{"formula": "Ta2Ga5Co", "sg": "C222", "xc": "PBEsol", "remark": "doubtful: it relaxed to a cell whose proportions differ from the given one's by over 8%", "ΔE_f [eV atom⁻¹]": -0.2}
{"formula": "Lu₂ZrN₂ (lutetium zirconium nitride)", "sg": "No. 166", "xc": "r2SCAN+rVV10", "remark": "doubtful: it includes the strain energy of another functional's geometry", "ΔE_f [eV atom⁻¹]": -1.7}
{"formula": "Pb₃CdSTe₃", "sg": "No. 38", "xc": "PBEsol", "ΔE_f [eV atom⁻¹]": -0.4}
{"formula": "Sn4CdS3Se2", "sg": "I4mm", "xc": "SevenNet-0 (machine-learned potential)", "ΔE_f [eV atom⁻¹]": -0.4}
{"formula": "RhPdZnGe (rhodium palladium zinc germanide)", "sg": "No. 99", "xc": "r2SCAN+D3(BJ)-ATM", "ΔE_f [eV atom⁻¹]": -0.4}
{"formula": "CaPdF6", "sg": "Fm-3m", "xc": "r2SCAN", "ΔE_f [eV atom⁻¹]": -2.5}
{"formula": "Ag2CuGeTe4", "sg": "I-42m", "xc": "BEEF-vdW", "ΔE_f [eV atom⁻¹]": -0.1}
{"formula": "K₂Bi₂O₅ (potassium bismuth oxide)", "sg": "No. 1", "xc": "MACE-MPA-0 (machine-learned potential)", "ΔE_f [eV atom⁻¹]": -1.4}
{"formula": "ordered Ba₅In₀.₅Ga₀.₅", "sg": "No. 139", "xc": "r2SCAN+SOC", "ΔE_f [eV atom⁻¹]": -0.1}
{"formula": "Hf₃Zn₂CdGa₆ intermetallic", "sg": "No. 12", "xc": "PBEsol", "ΔE_f [eV atom⁻¹]": -0.4}
{"formula": "Ag₂MgGeS₂Se₂", "sg": "No. 42", "xc": "PET-OMAD-S (machine-learned potential)", "ΔE_f [eV atom⁻¹]": -0.5}
{"formula": "MnFe₇N₂ (manganese iron nitride)", "sg": "No. 139", "xc": "MACE-MPA-0 (machine-learned potential)", "ΔE_f [eV atom⁻¹]": -0.1}